compound; case; theory; remark; result
O2* → 2 O* on Me-amd-precovered Ru(10-15) (2.4 Me-amd nm⁻²); 1.69 nm² cell, Me-amd: N,N'-dimethylacetamidinate; harmonic transition-state theory on rev-vdW-DF2; "this method missed its lab check on clean surfaces' barriers; an adsorbed state may be short-lived; it may split as it lands"; "log10 of the forward rate constant in s⁻¹ (200 °C) 13.0; log10 of the forward rate constant in s⁻¹ (300 °C) 13.0; log10 of the forward rate constant in s⁻¹ (400 °C) 13.0"
reaction AlH2(acac)* → AlH2* + acac* on Al-terminated Ni2Al3(10-11); acac: acetylacetonate; harmonic transition-state theory on optB88-vdW//rev-vdW-DF2; "the same calculation in rev-vdW-DF2 missed its lab check on barriers; a bond is so stretched that an adsorbate may be little more than its pieces; the saddle has no imaginary mode on a rigid slab; the barrier may be far too high, as the path may not begin at the reactant's lowest pose"; "log10 of the forward rate constant in s⁻¹ (200 °C) 4.6; log10 of the forward rate constant in s⁻¹ (300 °C) 6.1; log10 of the forward rate constant in s⁻¹ (400 °C) 7.2"
reaction Ir(cod)(Cp)* → Ir(cyclo[CCH2CH2CHCHCH2CH2CH])(Cp)* + H* on Ir(211) precovered with 7.7 CO per nm²; 1.82 nm² cell, cod: 1,5-cyclooctadiene; harmonic transition-state theory on optB88-vdW//rev-vdW-DF2; "the same calculation in rev-vdW-DF2 missed its lab check on clean surfaces' barriers; may be too fast, as any rise to the separated fragments isn't counted"; "log10 of the forward rate constant in s⁻¹ (200 °C) 7.0; log10 of the forward rate constant in s⁻¹ (300 °C) 8.1; log10 of the forward rate constant in s⁻¹ (400 °C) 8.8"
the reaction N2H4* → 2 NH2* on Mo(321) precovered with 1.2 PhEt per nm²; 1.67 nm² cell, PhEt: ethylbenzene; harmonic transition-state theory on rev-vdW-DF2; this method missed its lab check on clean surfaces' barriers; "log10 of the forward rate constant in s⁻¹ (200 °C) 12.5; log10 of the forward rate constant in s⁻¹ (300 °C) 12.7; log10 of the forward rate constant in s⁻¹ (400 °C) 12.8; log10 of the backward rate constant in s⁻¹ (300 °C, per site at unit coverages) -19.4"
the reaction Ni(CH3CH(CH2)NCHCHNCH(CH3)CH3)(iPr-dad)* → Ni(iPr-dad)* + CH3CH(CH2)NCHCHNCH(CH3)CH3* on Al-terminated NiAl(100); iPr-dad: 1,4-diisopropyl-1,4-diazabutadiene; harmonic transition-state theory on RPBE//rev-vdW-DF2; "the saddle has no imaginary mode on a rigid slab; DFT didn't follow the whole path"; "log10 of the forward rate constant in s⁻¹ (200 °C) 3.9; log10 of the forward rate constant in s⁻¹ (300 °C) 5.4; log10 of the forward rate constant in s⁻¹ (400 °C) 6.5; log10 of the backward rate constant in s⁻¹ (300 °C, per site at unit coverages) -9.7"
reaction H2* + Cl* → HCl* + H* on Ni/Si-terminated NiSi(010) (axes b < a < c); -; harmonic transition-state theory on r2SCAN+rVV10//rev-vdW-DF2; the same calculation in rev-vdW-DF2 missed its lab check on barriers; "log10 of the forward rate constant in s⁻¹ (200 °C, per site at unit coverages) 3.3; log10 of the forward rate constant in s⁻¹ (300 °C, per site at unit coverages) 4.8; log10 of the forward rate constant in s⁻¹ (400 °C, per site at unit coverages) 5.9; log10 of the backward rate constant in s⁻¹ (300 °C, per site at unit coverages) 10.8"
CCHCH2CHCCHCH2CO* dissociation to CCHCH2CHCCHCHCO* + H* at the (111) surface of platinum; -; harmonic transition-state theory on rev-vdW-DF2; this method missed its lab check on barriers; "log10 of the forward rate constant in s⁻¹ (200 °C) 5.4; log10 of the forward rate constant in s⁻¹ (300 °C) 6.8; log10 of the forward rate constant in s⁻¹ (400 °C) 7.7; log10 of the backward rate constant in s⁻¹ (300 °C, per site at unit coverages) 3.9"
dissociation of adsorbed SiH2Cl2 into SiH2Cl* and Cl* on Si-terminated CoSi2(111) bearing 3.6 CO per nm²; 1.12 nm² of surface per periodic cell; harmonic transition-state theory on rev-vdW-DF2; this method missed its lab check on clean surfaces' barriers; "log10 of the forward rate constant in s⁻¹ (200 °C) 3.4; log10 of the forward rate constant in s⁻¹ (300 °C) 4.9; log10 of the forward rate constant in s⁻¹ (400 °C) 5.9; log10 of the backward rate constant in s⁻¹ (300 °C, per site at unit coverages) 2.4; log10 of the reaction probability per collision from the gas (300 °C, if the layer doesn't block it) -7.3"
BH3(ads) → BH2(ads) + H(ads) on acetylacetonate-covered Rh(211) (1.7 ligands/nm²); 1.78 nm² cell, acac: acetylacetonate; harmonic transition-state theory on r2SCAN+rVV10//rev-vdW-DF2; "the same calculation in rev-vdW-DF2 missed its lab check on clean surfaces' barriers; the slab's lower magnetic state isn't used"; "log10 of the forward rate constant in s⁻¹ (200 °C) 13.0; log10 of the forward rate constant in s⁻¹ (300 °C) 13.1; log10 of the forward rate constant in s⁻¹ (400 °C) 13.1"
the reaction Cu(P(CH3)3)(acac)* → Cu(P(CH3)3)* + acac* on Al-terminated θ-CuAl2(001) precovered with 1.6 acac per nm²; 1.83 nm² cell, acac: acetylacetonate; harmonic transition-state theory on r2SCAN+rVV10//rev-vdW-DF2; "the same calculation in rev-vdW-DF2 missed its lab check on clean surfaces' barriers; the surface itself rearranges; an adsorbed state may be short-lived; it may split as it lands; the layer rearranges into a higher form than its reference, and a lower one may exist; only an estimate, as no saddle converged; may be too fast, as any rise to the separated fragments isn't counted"; "log10 of the forward rate constant in s⁻¹ (200 °C) 9.7; log10 of the forward rate constant in s⁻¹ (300 °C) 10.2; log10 of the forward rate constant in s⁻¹ (400 °C) 10.5"
CHCCCC* → CHCCC* + C* on Al/Ru-terminated RuAl(110); -; harmonic transition-state theory on rev-vdW-DF2; this method missed its lab check on barriers; "log10 of the forward rate constant in s⁻¹ (200 °C) 2.5; log10 of the forward rate constant in s⁻¹ (300 °C) 4.4; log10 of the forward rate constant in s⁻¹ (400 °C) 5.8; log10 of the backward rate constant in s⁻¹ (300 °C, per site at unit coverages) 0.2"
dissociation of adsorbed SiHCl3 into SiCl3* and H* on Si-terminated NiSi2(111) bearing 7.8 CO per nm²; 1.15 nm² of surface per periodic cell; harmonic transition-state theory on r2SCAN+rVV10//rev-vdW-DF2; "the same calculation in rev-vdW-DF2 missed its lab check on clean surfaces' barriers; the surface itself rearranges; the layer rearranges into a lower form than its reference; the layer has a lower arrangement that the search missed; counts from the reactant's rearranged layer; the top may be too high, as its layer is in a higher form than the reactant's; the layer is metastable; only an estimate, as no saddle converged; may be too fast, as any rise to the separated fragments isn't counted"; "log10 of the forward rate constant in s⁻¹ (200 °C) -5.8; log10 of the forward rate constant in s⁻¹ (300 °C) -2.8; log10 of the forward rate constant in s⁻¹ (400 °C) -0.6"